Formula & Functional & Remark & E$_{sub}$ (Ge replacing Rh, solid Ge and Rh as references) [eV] & Segregation energy E$_{seg}$ with respect to the same type of site at a depth of 4.5 Å (negative if this site is favoured) [eV] \\
\hline
substitutional germanium impurity on a host site 2.2 Å below the stepped (211) face of rhodium & BEEF-vdW on rescaled rev-vdW-DF2 geometries & the same calculation in rev-vdW-DF2 missed its lab check on pure metals & -0.99 & -0.38 \\